Computed values

## cyclo[C(CH2CH3)(O)CCCHCH] adsorbed on Ru(10-15)
rev-vdW-DF2 results
net QTAIM charge on the adsorbate: -1.25 e
work function shift on adsorption at 1 adsorbate per 1.35 nm²: -0.36 eV
harmonic ν_max of the adsorbate: 3030 1/cm

## adsorbed MoCl₅ on Mo(110) with preadsorbed Si at 10.7 atoms/nm², surface cell area 1.12 nm²
rev-vdW-DF2 results
remark: an adsorbed state may be short-lived; it may split as it lands
net QTAIM charge on the adsorbate: -1.70 e
Δφ on adsorption: 0.40 eV
harmonic ν_max of the adsorbate: 349 1/cm

## adsorbed TaCl₅ on CH₃-terminated amorphous SiO₂, with 4.1 CH₃ per nm² bonded to surface Si, adsorbed as the whole molecule, 0.69 per square nanometre
r2SCAN+rVV10 results
remark: one small patch, and a learned potential made the glass
net atoms-in-molecules (Bader) charge on the adsorbate: -0.03 e
vacuum-level change caused by the adsorbate: 0.53 eV

## HfCp(NMe2)3 adsorbed on bare TiN(100), coverage 0.86 per nm², intact
r2SCAN+rVV10 results
net atoms-in-molecules (Bader) charge on the adsorbate: -0.28 e
ΔΦ: -0.34 eV

## TiCl₄ on aminated m-HfO₂(001) (3.8 bridging NH₂ and 3.8 bridging OH per nm²), adsorbed as the whole molecule, 0.95 per square nanometre
r2SCAN+rVV10 results
remark: the surface is metastable, as it has a lower form
net atoms-in-molecules (Bader) charge on the adsorbate: -0.20 e
vacuum-level change caused by the adsorbate: 1.08 eV

## adsorbed CO₂ on Ir(111) with preadsorbed O at 5.8 atoms/nm², surface cell area 1.03 nm²
rev-vdW-DF2 results
net QTAIM charge on the adsorbate: -0.01 e
Δφ on adsorption: -0.18 eV
harmonic ν_max of the adsorbate: 2324 1/cm

## B2H6 adsorbed on fluorinated α-Al2O3(0001), with 15.3 bridging F per nm², coverage 0.73 per nm², intact
r2SCAN+rVV10 results
net atoms-in-molecules (Bader) charge on the adsorbate: 0.01 e
vacuum-level change caused by the adsorbate: 0.01 eV

## pyridine adsorbed on bare rutile TiO2(110), adsorbed as the whole molecule, 0.87 per square nanometre
r2SCAN+rVV10 results
net atoms-in-molecules (Bader) charge on the adsorbate: 0.11 e
vacuum-level change caused by the adsorbate: -1.34 eV

## NHCH₂CH₂N* on Al/Ni-terminated NiAl(110)
rev-vdW-DF2 results
net QTAIM charge on the adsorbate: -1.97 e
work function shift on adsorption at 1 adsorbate per 0.94 nm²: -0.76 eV
harmonic ν_max of the adsorbate: 3340 1/cm

## SiCl₄ on the hydrogen-terminated diamond (111) surface (one H per top-layer C atom), adsorbed as the whole molecule, 1.14 per square nanometre
r2SCAN+rVV10 results
net atoms-in-molecules (Bader) charge on the adsorbate: -0.01 e
vacuum-level change caused by the adsorbate: -0.05 eV

## Ni(CH3CH(CH3)NC(CH2)NCH(CH3)CH3)(iPr-amd) adsorbed on Ni/Si-terminated NiSi(111), iPr-amd: N,N'-diisopropylacetamidinate
rev-vdW-DF2 results
remark: some starts fell apart, so it may be short-lived
net QTAIM charge on the adsorbate: -2.07 e
work function shift on adsorption at 1 adsorbate per 1.54 nm²: -1.42 eV
harmonic ν_max of the adsorbate: 3112 1/cm

## CH₃C on CH₃C-precovered Rh(111) (precoverage 6.0 nm⁻²), surface cell area 1.01 nm²
rev-vdW-DF2 results
net QTAIM charge on the adsorbate: -0.24 e
Δφ on adsorption: -0.13 eV
harmonic ν_max of the adsorbate: 2984 1/cm